Computed values

We ran r2SCAN+rVV10 shifted to the HSE06 gap on C₁₆H₁₃NO₃S (P-1) and found that its refractive index at 589 nm for light polarized at 30° to a is 1.61, its principal refractive index at 589 nm (axis inclined 24° to c) is 1.91 and its RI at 589 nm (vibration direction 20° from b) is 2.10.
When C7H15B10N (P-1) is calculated with r2SCAN+rVV10 shifted to the HSE06 gap, the principal refractive index at 589 nm (axis inclined 50° to c) is 1.70, the principal refractive index at 589 nm (axis inclined 47° to c) is 1.85 and the refractive index at 589 nm for light polarized at 40° to a is 1.90.
When BaCu(SeO₄)₂ (P-1) is calculated with r2SCAN shifted to the HSE06 gap, the principal refractive index at 589 nm (axis inclined 44° to c) is 1.73, the principal refractive index at 589 nm (axis inclined 48° to c) is 1.78 and the refractive index at 589 nm for light polarized at 18° to a is 1.81.
We ran r2SCAN shifted to the HSE06 gap on BaAlIO₆ (P312) and found that its ordinary index no at 589 nm (E ⊥ c) is 1.79 and its index of refraction along c at a wavelength of 589 nm is 1.77.
When parsonsite (Pb₂UO₂(PO₄)₂) is calculated with r2SCAN shifted to the HSE06 gap, the principal refractive index at 589 nm (axis inclined 30° to c) is 1.85, the refractive index at 589 nm for light polarized at 34° to a is 1.86 and the RI at 589 nm (vibration direction 16° from b) is 1.92.
When Ag₃WO₃F₃ (R3) is calculated with r2SCAN shifted to the HSE06 gap, the ordinary index no at 589 nm (E ⊥ c) is 2.10 and the index of refraction along c at a wavelength of 589 nm is 1.90.
We ran r2SCAN+rVV10 shifted to the HSE06 gap on AgBi₂US₆ (R3) and found that its ordinary index no at 589 nm (E ⊥ c) is 3.44 and its index of refraction along c at a wavelength of 589 nm is 3.34.
We ran r2SCAN shifted to the HSE06 gap on Ba₃(SeO₃)₂Br₂ (C2/c) and found that its principal refractive index at 589 nm (axis inclined 18° to c) is 1.76, its refractive index along the b axis at 589 nm is 1.85 and its refractive index at 589 nm for light polarized at 20° to a is 1.86.
We ran r2SCAN shifted to the HSE06 gap on K₃PaO₄ (Cmmm) and found that its na(589 nm) is 1.71, its refractive index along the b axis at 589 nm is 1.84 and its index of refraction along c at a wavelength of 589 nm is 1.79.
When Cs₂LiScI₆ (P-3m1) is calculated with r2SCAN+rVV10 shifted to the HSE06 gap, the ordinary index no at 589 nm (E ⊥ c) is 2.08 and the index of refraction along c at a wavelength of 589 nm is 2.09.
We ran r2SCAN+rVV10 shifted to the HSE06 gap on CsRb₃K₂As₂ (P3m1) and found that its ordinary index no at 589 nm (E ⊥ c) is 2.46 and its index of refraction along c at a wavelength of 589 nm is 3.53.
When SrCu₂F₁₁ (I4/mcm) is calculated with r2SCAN shifted to the HSE06 gap, the ordinary index no at 589 nm (E ⊥ c) is 2.45 and the index of refraction along c at a wavelength of 589 nm is 1.82.